Pd₂SrBaP₂(112̄0) [P3̄m1, trigonal] (4.1 Å thin film) was studied in PBEsol, where its near-Fermi-level density of states (DOS, window half-width ≈ 0.2 eV) equals 0.385 states/eV per atom.
Within rVV10, neutral Cu at an interstitial site (Cuᵢ) in ZrCl₂I₂ [P2/c, monoclinic] (30-atom supercell, referenced to the pure elements) (remark: doubtful) is found to have an E_form of 1.0 eV.